Calculated properties

When a neutral Sn vacancy (V<sub>Sn</sub>) in Ge1 O2 Sn1 [P4/nmm, #129] (supercell size: 32 atoms) is calculated with B3LYP, the computed width of the largest electronic gap close to E<sub>F</sub> is 1.993 eV and the computed energy gap between occupied and unoccupied states is 0.373 eV.